First-principles data

With r²SCAN+rVV10 shifted to the HSE06 gap, we obtain for PaHgTl$_2$Br$_6$ in No. 1 a refractive index at long wavelengths of 1.97, an electronic permittivity of 3.89, a refractive index at 589 nm of 2.03, a birefringence at long wavelengths of 0.071, a birefringence at 589 nm of 0.082 and a Abbe number of 25.
With r²SCAN shifted to the HSE06 gap+SOC, we obtain for MgTlKBr$_4$ in No. 11 a refractive index at long wavelengths of 1.83, an electronic permittivity of 3.36, a refractive index at 589 nm of 1.88, a birefringence at long wavelengths of 0.037, a birefringence at 589 nm of 0.041 and a Abbe number of 23.
With r²SCAN shifted to the HSE06 gap+SOC, we obtain for Rb4At3Br in Cmmm a refractive index at long wavelengths of 1.74, an electronic permittivity of 3.04, a refractive index at 589 nm of 1.80, a birefringence at long wavelengths of 0.002, a birefringence at 589 nm of 0.003 and a Abbe number of 16.
With r²SCAN+U shifted to the HSE06 gap, we obtain for VSn$_3$Ba$_4$O$_{12}$ in No. 139 a refractive index at long wavelengths of 2.03, an electronic permittivity of 4.12, a refractive index at 589 nm of 2.08, a birefringence at long wavelengths of 0.047, a birefringence at 589 nm of 0.055 and a Abbe number of 31.
Calculations on AgRbH$_2$Br$_4$ in No. 23 with r²SCAN+rVV10 shifted to the HSE06 gap yield a refractive index at long wavelengths of 1.82, an electronic permittivity of 3.32, a refractive index at 589 nm of 1.86, a birefringence at long wavelengths of 0.204, a birefringence at 589 nm of 0.225 and a Abbe number of 30.
Calculations on Cr$_2$MnS$_4$ in No. 12 with r²SCAN shifted to the HSE06 gap yield a refractive index at long wavelengths of 2.98, an electronic permittivity of 8.87, a refractive index at 589 nm of 3.53, a birefringence at long wavelengths of 0.143, a birefringence at 589 nm of 0.382 and an onset of direct absorption at 1 per μm of 2.20 eV.
Calculations on KCoPO$_4$·H$_2$O in No. 7 with r²SCAN+U shifted to the HSE06 gap yield a refractive index at long wavelengths of 1.62, an electronic permittivity of 2.62, a refractive index at 589 nm of 1.63, a birefringence at long wavelengths of 0.023, a birefringence at 589 nm of 0.024 and a Abbe number of 66.
With r²SCAN+U+rVV10 shifted to the HSE06 gap, we obtain for MnCoCsCl$_6$ in No. 5 a refractive index at long wavelengths of 1.84, an electronic permittivity of 3.38, a refractive index at 589 nm of 2.15, a birefringence at long wavelengths of 0.162, a birefringence at 589 nm of 0.446 and an onset of direct absorption at 1 per μm of 1.67 eV.